Computed values

* gaseous CoCl2(NMe3), name: dichloro(trimethylamine)cobalt: ωB97M-V//ωB97X-D3(BJ) (remark: not checked against measurements; a ground state's spin is unsure) adiabatic ionisation energy (cation relaxes to weakly associated fragments) 8.83 eV
* gaseous MoI5, name: molybdenum pentaiodide: B2GP-PLYP-D3(BJ)//ωB97X-D3(BJ) (remark: not checked against measurements; a ground state's spin is unsure) first adiabatic ionization energy (cation relaxes to a rearranged structure) 7.95 eV
* gaseous SiH3OO, name: silylperoxyl radical: r²SCAN-D4//ωB97X-D3(BJ) (remark: the ion is at best metastable) adiabatic IP 9.37 eV
* gaseous Se(NEtMe)(OH), name: (ethylmethylamido)(hydroxo)selenium: B2GP-PLYP-D3(BJ)//ωB97X-D3(BJ) (remark: not checked against measurements; the ion is at best metastable) adiabatic IP 7.63 eV
* gaseous LaCl3, name: lanthanum trichloride: PBE0-D3(BJ)//ωB97X-D3(BJ) (remark: not checked against measurements) adiabatic IP 9.94 eV, electron affinity at the fixed neutral geometry 1.41 eV, EA (adiabatic) 1.46 eV, vertical detachment energy (VDE) of the anion 1.62 eV
* gaseous CH3CHNC(CH3)NCH(CH3)2: ωB97M-V//ωB97X-D3(BJ) (remark: not checked against measurements) adiabatic IP 8.03 eV
* gaseous As(SiMe3)Cl, name: chloro(trimethylsilyl)arsenic: ωB97M-V//ωB97X-D3(BJ) (remark: not checked against measurements) first adiabatic ionization energy (cation relaxes to a rearranged structure) 7.72 eV
* gaseous GaMe2(CH2SiMe3), name: dimethyl(trimethylsilylmethyl)gallium: r²SCAN-D4//ωB97X-D3(BJ) (remark: not checked against measurements) adiabatic IP 7.85 eV
* gaseous SiF3(py), name: trifluoro(pyridine)silicon: ωB97M-V//ωB97X-D3(BJ) (remark: not checked against measurements) adiabatic IP 5.79 eV
* gaseous Fe(chd)(CO)2, name: dicarbonyl(1,3-cyclohexadiene)iron: PBE0-D3(BJ)//ωB97X-D3(BJ) (remark: not checked against measurements; a ground state's spin is unsure) adiabatic IP 6.19 eV, electron affinity at the fixed neutral geometry 1.24 eV
* gaseous CH3C(CH)OH: ωB97M-V//ωB97X-D3(BJ) (remark: not checked against measurements) first adiabatic ionization energy (cation relaxes to a rearranged structure) 6.98 eV
* gaseous [AlH3]2, name: aluminium trihydride dimer: r²SCAN-D4//ωB97X-D3(BJ) adiabatic IP 9.35 eV
* gaseous VCl3I, name: trichloroiodovanadium: ωB97M-V//ωB97X-D3(BJ) (remark: not checked against measurements; unsure, as CCSD(T) disagrees) adiabatic IP 9.24 eV, EA (adiabatic) 4.33 eV
* gaseous PtOF, name: fluorooxoplatinum: B2GP-PLYP-D3(BJ)//ωB97X-D3(BJ) (remark: not checked against measurements; a ground state's spin is unsure; spin-contaminated) adiabatic IP 11.17 eV
* gaseous SnH2Br2, name: dibromodihydridotin: PBE0-D3(BJ)//ωB97X-D3(BJ) (remark: not checked against measurements) adiabatic IP 9.78 eV, electron affinity at the fixed neutral geometry 0.18 eV, EA (adiabatic) 1.61 eV, vertical detachment energy (VDE) of the anion 3.00 eV
* gaseous GaMeBr2, name: dibromo(methyl)gallium: CCSD(T)//ωB97X-D3(BJ) (remark: not checked against measurements) adiabatic IP 9.93 eV, EA (adiabatic) 1.25 eV, vertical detachment energy (VDE) of the anion 2.42 eV